rev-vdW-DF2 gives a GaSe-like AlTe monolayer supported by a monolayer of polar α-phase In$_{2}$Se$_{3}$ (1×1 on 1×1 cells, the polar layer strained to fit, the polar layer's dipole towards GaSe-type AlTe, which lies on its fourfold side) (remark: not checked against measurements) a valence band offset (GaSe-type AlTe's edge minus the polar layer's) of -0.212 eV and a valence band edge of GaSe-type AlTe relative to the vacuum below the polar layer of -6.729 eV. ωB97M-V/SMD//B3LYP-D4 gives the aqueous cleavage of the Ge-Ge bond of GeH2(GeH3)-GeH3 (a cluster model of germanium) by HF with HCl (3 further explicit waters, etchant at 1 mol/L, its parts already together, direct path with no adduct) (remark: this method missed its lab check; ωB97M-V's barriers for Ge and SiGe are far above those from measured etch rates) an overall free-energy barrier ΔG‡ (25 °C, largest climb from the reactants or any earlier minimum) of 162.7 kJ/mol and a common logarithm of the transition-state theory (TST) rate per bond per second with 1 molar pre-associated etchant at 25 °C of -15.7. scalar-relativistic r2SCAN gives a neutral Zn atom interacting with a neutral Se atom in vacuum (lowest electronic state found, spin-unrestricted) a ⟨S²⟩(R = 2 Å) of 0.00 and a ⟨S²⟩(R = 2.2 Å) of 0.00. LAK on r2SCAN geometries gives an O atom (bonded to 3 In and 1 Zn at 1.98 to 2.38 Å) in amorphous InZnO_x (In/Zn = 1/1) (defect-free, quenched sample 2) (remark: such values missed their lab check; a learned potential made the glass) an oxygen-17 quadrupolar coupling C_Q of 2.74 MHz. vdW-DF2 gives tBuOH adsorbed on bare Ir(111) (coverage 0.98 per nm², intact) a shortest O(adsorbate)-Ir(surface) bond length of 2.45 Å. transition-state theory with Eckart tunneling on PW6B95-D3(BJ)//ωB97X-D3(BJ) predicts that the gas-phase proton-transfer reaction SiH$_{3}$CH$_{3}$ + HCl → SiH$_{3}$Cl + CH$_{4}$ (remark: the same calculation in ωB97M-V missed its lab check on rates) has a log10 of the bimolecular rate constant in cm³/(molecule·s) at 100 °C (high-pressure limit) of -35.8, a log10 of the bimolecular rate constant in cm³/(molecule·s) at 200 °C (high-pressure limit) of -30.9, a log10 of the bimolecular rate constant in cm³/(molecule·s) at 300 °C (high-pressure limit) of -27.7 and a log10 of the bimolecular rate constant in cm³/(molecule·s) at 400 °C (high-pressure limit) of -25.4. ωB97M-V//ωB97X-D3(BJ) gives the gas-phase dissociation GeCl2(NMe2)⁻ → GeCl2⁻ + NMe2 (remark: not checked against measurements) a dissociation energy at 0 K of 2.83 eV. rev-vdW-DF2 predicts that Ru(10-10) with one Ru atom 0.7 Å below the surface replaced by Hf has a height of the hafnium atom over the uppermost atoms of the pristine surface of -0.49 Å, a distance of Hf from the ideal lattice position of 0.20 Å, a nearest-neighbor Hf–Ru distance of 2.70 Å, a Bader effective charge of Hf of 1.36 e and a maximal displacement magnitude among host atoms of 0.13 Å. r2SCAN+rVV10 gives a (111)-cut slab of cubic ZrO$_{2}$ (P-43m) with 5 cationic layers and vacuum on both sides (bare, held to its symmetry) (remark: not checked against measurements; keeps its phase only while its symmetry is held) a CN_eff (cation layer 1 from the higher-E$_{vac}$ side) of 6.5, a CN_eff (cation layer 2 from the higher-E$_{vac}$ side) of 7.3, a CN_eff (cation layer 3 from the higher-E$_{vac}$ side) of 7.3, a CN_eff (cation layer 4 from the higher-E$_{vac}$ side) of 7.4 and a CN_eff (cation layer 5 from the higher-E$_{vac}$ side) of 6.4. HSE06 ΔSCF gives an In atom (bonded to 5 O at 2.06 to 2.16 Å; 2.6 Å from the defect's centre; 3.2 Å into the amorphous In3GaZn2O8 from the interface) at N on O's site with added H (charge +2; 1.6 Å into the amorphous In3GaZn2O8 from the interface) in a stack of amorphous In$_{3}$GaZn$_{2}$O$_{8}$ with an amorphous HfO$_{2}$ overlayer (remark: atoms' shifts narrowly missed their lab check; one small model of the interface; includes a wider rearrangement of the stack; a lower structure may be missing) an In 3d XPS peak shift toward higher binding energy from the average position inside the amorphous In$_{3}$GaZn$_{2}$O$_{8}$ before the defect is introduced of 0.31 eV. RPBE//rev-vdW-DF2 predicts that the dissociation of BHN(C(CH$_{3}$)(NCH$_{3}$))(CH$_{3}$)* into BN(C(CH$_{3}$)(NCH$_{3}$))(CH$_{3}$)* and H* on Co(0001) (remark: not checked against measurements) has a reaction energy for separately adsorbed reactants and products of -1.01 eV. HISS + one-dimensional multiphonon theory with HSE06 coupling gives Sb on Si's site in β-Si3N4 (P63/m) (net spin 1 μB at charge -2 and 0 μB at charge -3) (remark: it has rearranged away from the named sites; one vibration describes it poorly; the repulsion is overstated; depends on where the coupling is taken; such values missed their lab check badly, and real capture can be far faster) a direct NMP electron capture cross section, 300 K, charge state -2 of 4.8e-20 cm². r2SCAN+rVV10 predicts that SiH4 adsorbed on bare rutile GeO2(110) (coverage 0.93 per nm², intact) (remark: at best metastable, as a reacted form is lower in r2SCAN+rVV10) has a shortest H(adsorbate)-Ge(surface) bond length of 2.02 Å and a maximum adsorption-induced Si–H bond length change of 0.034 Å. RPBE ΔSCF on r2SCAN+rVV10 geometries predicts that a surface Ti atom (bonded to 8 Si, and to F of the adsorbate; 0.1 Å above the adsorbate-free surface's top heavy atom) beside reacted WF6 (split into F4W (on Si and Ti), F (on Si and Ti) and F (on Ti)) on bare C54-TiSi2(001) (coverage 0.64 per nm²) (remark: its lab check passed, but had no case like this; the thin slab distorts; the surface is metastable, as it has a lower form; its calibration, in a metal, may not carry over; other products may be lower) has a Ti 2p3/2 core-level binding energy (CLBE, Fermi-level reference, aligned to one measured peak) of 454.14 eV. r2SCAN predicts that a Si dangling bond (backed by two Si and one O) with added F near the interface of Al2O3 on Si(001) (0.6 Å into the Si from interface 1, the upper (001) face of Si against Al2O3) (remark: one site in one model; the site was built around H, so may be tight; a lower structure may be missing; not checked against measurements) has an E$_{b}$(F) at constant q = 0 (vs. free F atom, E$_{b}$ > 0 means bound) of 5.91 eV, a binding energy E$_{b}$ with respect to a free F atom (E$_{F}$ at the Si VBM, E$_{b}$ > 0 if bound) of 5.58 eV, a F binding energy with respect to the isolated atom, Fermi energy at the centre of the Si band gap (positive if binding is favourable) of 5.91 eV and an E$_{b}$ vs. free F atom (E$_{F}$ = E$_{C}$ of Si, positive if bound) of 5.82 eV. r2SCAN+rVV10 predicts that cubic rocksalt (B1) Zn$_{0.67}$Mg$_{0.33}$O doped with germanium on 2.08% of the cation sites, charge-balanced by vacancies on 2.08% of the cation sites (stress-free, one quasi-random Zn30Mg16GeO48 cell) (remark: the same calculation in HSE06 missed its lab check) has a computed band gap E$_{g}$ (counting any defect levels) of 2.28 eV. r2SCAN+rVV10 gives Zn-doped m-ZrO$_{2}$ (P21/c), 6.25 cat% Zn, with 3.12% compensating O vacancies (stress-free, one quasi-random Zr30Zn2O62 cell) (remark: not checked against measurements) an average high-frequency dielectric constant ε$_{∞}$ of 4.79. scalar-relativistic r2SCAN gives a neutral Rb atom interacting with a neutral Cs atom in vacuum (lowest electronic state found, classical scattering by the repulsive part of the potential, Cs striking Rb at rest, by laboratory energy) (remark: not checked against measurements) a stopping cross section due to elastic nuclear collisions at 256 eV of 757 eV Å², a stopping cross section due to elastic nuclear collisions at 767 eV of 1330 eV Å², a stopping cross section due to elastic nuclear collisions at 2555 eV of 2310 eV Å² and a stopping cross section due to elastic nuclear collisions at 7665 eV of 3640 eV Å². r2SCAN-D4/SMD//B3LYP-D4 gives Si–Si bond breaking by NH$_{3}$ attack on Si(SiH$_{3}$)$_{2}$(OH)-SiH$_{3}$ in water (cluster model for Si) (3 further explicit waters, etchant at 1 mol/L, direct path with no adduct) (remark: this method missed its lab check) an overall free-energy barrier ΔG‡ (25 °C, largest climb from the reactants or any earlier minimum) of 123.0 kJ/mol and a log10(k$_{Eyring}$/s⁻¹) per bond at 25 °C with 1 mol/L etchant of -8.8. DD-r2SCAN predicts that a tungsten-on-hafnium substitution adjacent to the oxygen self-interstitial in monoclinic hafnium dioxide (P2$_{1}$/c, monoclinic) (in its lowest form at each charge) (remark: not checked against measurements) has a (0/-) level relative to the valence band maximum of 3.65 eV, a d(E$_{T}$ − E$_{V}$)/dp, 0/-1 level of 12 meV/GPa and a pressure dependence of the (0/-1) level depth below E$_{C}$, d(E$_{C}$ − E$_{T}$)/dP of -4 meV/GPa. a collision-limit estimate on PBE0-D3(BJ) predicts that the gas-phase reaction GaCl2(NCO) → GaCl2 + NCO (remark: not checked against measurements) has a common logarithm of an upper bound on the high-pressure-limit rate constant in s⁻¹ at 200 °C of -24.9, a common logarithm of an upper bound on the high-pressure-limit rate constant in s⁻¹ at 300 °C of -17.3 and a common logarithm of an upper bound on the high-pressure-limit rate constant in s⁻¹ at 400 °C of -12.0. r2SCAN + T-matrix and Boltzmann transport gives a chromium-on-gallium substitution in gallium(III) nitride (charge +1, 2 unpaired electrons, no free-carrier scattering, 1e20 defects/cm³) (remark: this method missed its lab check on dopants that give free carriers; the defect's scattering is probably a little low; leaves out scattering by the defect's spin or reorientation; the change in the bonds probably reaches beyond the atoms calculated) a lattice thermal conductivity perpendicular to the c axis at 300 K of 190 W/m-K and a lattice thermal conductivity along the c axis at 300 K of 187 W/m-K. ωB97M-V//ωB97X-D3(BJ) predicts that the gas-phase dissociation HfCl3(NMe2)⁻ → HfCl3 + NMe2⁻ (remark: not checked against measurements) has a dissociation energy at 0 K of 4.35 eV. PBEsol gives alpha-calcium (r2SCAN structure) an average Fermi velocity of 4.60 ×10⁵ m/s.